According to rev-vdW-DF2, Ru/Si-terminated CsCl-type RuSi(110) precovered with 12.3 Si per nm², with RuH(PF₃) adsorbed (slab cell with a surface area of 0.97 nm²) (remark: the surface itself rearranges) has a Bader net charge Q_ads of -0.71 e, an adsorbate-induced work function change of 0.37 eV and a highest harmonic vibrational frequency of the adsorbate of 1844 cm⁻¹.

At the r²SCAN+rVV10//rev-vdW-DF2 level, the reaction NiCpN* → Ni(Cp)* + N* on Al-terminated Ni2Al3(10-11) (remark: the same calculation in rev-vdW-DF2 missed its lab check) shows an activation energy from the adsorbed reactant of 0.47 eV.

At the harmonic transition-state theory on RPBE//rev-vdW-DF2 level, the reaction NH3* → NH2* + H* on Ru(0001) precovered with 6.9 CH3 per nm² (1.02 nm² cell) shows a 200 °C forward rate constant, log10(k/s⁻¹) of 2.6, a 300 °C forward rate constant, log10(k/s⁻¹) of 4.5, a 400 °C forward rate constant, log10(k/s⁻¹) of 5.8, a log10 of the backward rate constant in site⁻¹ s⁻¹ at 300 °C and unit coverages of 7.4 and a log10 of the reactive sticking probability at 300 °C, assuming no blocking by the layer of -11.0.

At the HSE06-D3(BJ)//r²SCAN+rVV10 level, the etch step (*Si)(*SiH)2Si• + XeF2(g) → (*Si)(*SiH)2SiF + XeF(g) (the dangling bond taking F from XeF2) on Si(110) with a monolayer of H (one on each outermost Si atom) (A_cell = 1.25 nm²) (remark: not checked against measurements) shows an adsorption energy of the pre-reaction complex (negative if exothermic) of -0.32 eV.

According to r²SCAN+rVV10, the band of the umbrella of CH3 bonded to C (one mode per cell) at the reacting site after the step Pt(MeCp)Me3 → Pt(MeCp)Me2* + Me* on bare Mo(110) surface (1.1 nm² per periodic cell) (remark: such values missed their lab check in r2SCAN+rVV10; other bonds also changed, which the equation doesn't show; the product may have lower forms) has an ω_harm of 1379 cm⁻¹ and a harmonic frequency ω of the deuterated analog (D for H) of 1072 cm⁻¹.

According to RPBE at r²SCAN's lattice, Mg_Si–Ga_Si in 4H-silicon carbide (P6₃mc) (4H polytype, charge -1, Cs symmetry, local vibrational mode: the 3rd highest of 3, mostly of atoms other than the defect's Mg, in a phonon gap) (remark: its lab check passed, but had no case like this; the ground state's spin is unsure) has a harmonic vibrational wavenumber of 652 cm⁻¹.

According to ωB97M-V/C-PCM//B3LYP-D4, the aqueous cleavage of the Sn-O bond of Sn(OH)3-OGa(OH)2(H2O) (a cluster model of an oxide of In, Ga, Zn or Sn, such as IGZO or ITO) by H2O2 (keeping its O-O bond) (3 further explicit waters, etchant at 1 mol/L, a path on which the metal first binds the new group) (remark: this method missed its lab check; includes the metal's uptake of water; the metal may hold too few waters; forms with a further bridge, which can be much lower, were left out) has a G(TS1) − G(separated reactants) for Sn–O formation at 25 °C of -51.8 kJ mol⁻¹, a relative Gibbs energy of intermediate 1 (bond intact, new group other than H2O on the metal center, 25 °C, separated reactants = 0) of -74.2 kJ mol⁻¹ and a relative free energy of the second transition structure (H transfer) at 25 °C, with the sum of the isolated reactants set to zero of -67.7 kJ mol⁻¹.

At the DD-r²SCAN level, V_Al in theta-alumina (aluminum site having 4 oxygen neighbours, mean distance 1.77 Å, excess of spin-up over spin-down worth 3 μB at charge +2 and 2 μB at charge +1) (remark: the same atoms are lower as another defect; the spin is unsure; such values missed their lab check) shows a Franck–Condon shift d_FC in charge state +2, from the geometry of charge state +1 of 1.46 eV, a Huang–Rhys factor S for relaxation in charge state +2 from the geometry of charge state +1 of 24, an accepting-mode phonon energy ħΩ for charge state +2, along the +2/+1 configuration coordinate of 53 meV, a Franck–Condon shift d_FC in charge state +1, from the geometry of charge state +2 of 1.82 eV, a Huang–Rhys factor S for relaxation in charge state +1 from the geometry of charge state +2 of 29 and an accepting-mode phonon energy ħΩ for charge state +1, along the +2/+1 configuration coordinate of 57 meV.